First-principles data

With rev-vdW-DF2, we obtain for atomic O adlayer on Si-terminated NbSi$_2$(10-12) (lateral cell area: 1.53 nm²) a Φ(θ = 0.7 nm⁻²) of 4.93 eV and an average Bader charge per adsorbate at a coverage of 0.7 nm⁻² of -1.41 e.
With r²SCAN+rVV10, we obtain for a full inhibitor layer of p-toluidine (bound by toluidine → C7H8N* + ½ H2) on bare Ru(0001) (1.57 nm² cell, 1.9 molecules per nm²) an electron work function of 3.59 eV.
With rev-vdW-DF2, we obtain for an adlayer of HCOO on Mo(321) (1.11 nm² cell) a Φ(θ = 0.9 nm⁻²) of 4.20 eV, an average Bader charge per adsorbate at a coverage of 0.9 nm⁻² of -0.69 e, a Φ(θ = 2.7 nm⁻²) of 3.95 eV, an average Bader charge per adsorbate at a coverage of 2.7 nm⁻² of -0.91 e, a Φ(θ = 3.6 nm⁻²) of 4.29 eV and an average Bader charge per adsorbate at a coverage of 3.6 nm⁻² of -1.21 e.
With rev-vdW-DF2, we obtain for surface-bound Al(CH$_3$) on the mixed Al/Rh-terminated (110) plane of RhAl (lateral cell area: 1.01 nm²) a Φ(θ = 8.9 nm⁻²) of 3.90 eV and an average Bader charge per adsorbate at a coverage of 8.9 nm⁻² of 0.93 e.
With RPBE on rescaled r²SCAN geometries, we obtain for an unsupported (111) film with a thickness of 2.45 nm, made of cobalt disilicide in Fm-3m (24 atomic layers thick, Si surface and Co subsurface layers on each side, 0.77 Å apart before relaxation) (remark: this method missed its lab check on elements' work functions) a Φ of 5.00 eV.
Calculations on an unsupported (110) film with a thickness of 1.98 nm, made of copper dialuminide in I4/mcm (19 atomic layers thick, Al surface and Cu subsurface layers on each side, 0.77 Å apart before relaxation) with RPBE on rescaled r²SCAN geometries (remark: this method missed its lab check on elements' work functions) yield a Φ of 4.21 eV.
With rev-vdW-DF2, we obtain for layer of F adatoms on the (211) surface of Rh (lateral cell area: 1.07 nm²) a Φ(θ = 7.5 nm⁻²) of 7.06 eV, an average Bader charge per adsorbate at a coverage of 7.5 nm⁻² of -0.56 e, a Φ(θ = 9.4 nm⁻²) of 7.36 eV, an average Bader charge per adsorbate at a coverage of 9.4 nm⁻² of -0.54 e, a Φ(θ = 13.1 nm⁻²) of 7.21 eV and an average Bader charge per adsorbate at a coverage of 13.1 nm⁻² of -0.54 e.
With RPBE//r²SCAN+rVV10, we obtain for Cu(111) + 1.5 Br/nm² (adsorbed on the bare surface) (A = 0.66 nm² per surface cell) (remark: r2SCAN+rVV10 missed its lab check on level shifts) a WF of 4.67 eV and a work function change upon surface modification of 0.01 eV.
Calculations on layer of Cl adatoms on the (100) surface of HfN with mixed Hf-N termination (lateral cell area: 1.03 nm²) with rev-vdW-DF2 (remark: the surface itself rearranges; at best metastable in rev-vdW-DF2; a forced packing, past saturation; the program warned about an electronic state) yield a Φ(θ = 12.7 nm⁻²) of 5.65 eV and an average Bader charge per adsorbate at a coverage of 12.7 nm⁻² of -0.54 e.
Calculations on pseudomorphic Nb/TiN(100) with a clean substrate surface (2 atomic layers thick) with r²SCAN+rVV10 yield an electron work function of 4.39 eV, a shortest distance between the first layer and substrate N atoms of 2.16 Å, a Bader charge q per atom, first atomic layer of 0.36 e, an absolute Hirshfeld spin moment per atom of the top layer of 0.00 Bohr magnetons and a top-layer d-band centroid relative to the Fermi energy of 0.78 eV.
Calculations on AlF adlayer on the Ir(211) surface (lateral cell area: 1.09 nm²) with rev-vdW-DF2 yield a Φ(θ = 11.0 nm⁻²) of 4.80 eV, an average Bader charge per adsorbate at a coverage of 11.0 nm⁻² of 1.32 e, a Φ(θ = 11.9 nm⁻²) of 5.31 eV, an average Bader charge per adsorbate at a coverage of 11.9 nm⁻² of 1.30 e, a Φ(θ = 12.8 nm⁻²) of 5.44 eV and an average Bader charge per adsorbate at a coverage of 12.8 nm⁻² of 1.30 e.
Calculations on TiN (100) surface, bare before adsorption, with 22.4 × 10¹⁴ F atoms/cm² adsorbed (A = 0.71 nm² per surface cell) with r²SCAN+rVV10 (remark: a rebuilt layer, which a real surface needn't reach; the slab may be too thin) yield a WF of 7.62 eV and a work function change upon surface modification of 4.82 eV.